Simulation summary

* AlZnCuIr (I-4m2, No. 119): optPBE-vdW E_form -0.39 eV per atom
* AlAuTe2 (I-42d, No. 122): rev-vdW-DF2 E_form -0.30 eV per atom
* Al2GaZnCd (I4mm, No. 107): PBEsol+D3 E_form 0.07 eV per atom
* InNiSn (F-43m): r2SCAN+rVV10 E_form -0.23 eV per atom
* GaPt4Ba (F-43m, No. 216): r²SCAN E_form -0.51 eV per atom
* ordered W1.5Mo0.5Ru (Cmmm, No. 65): HSE (remark: doubtful: it includes the strain energy of another functional's geometry) E_form 0.18 eV per atom
* MgSiSe3 (R-3): PBEsol+SOC E_form -0.64 eV per atom
* ordered In0.375Ga0.625P (R3m, No. 160): r²SCAN E_form -0.43 eV per atom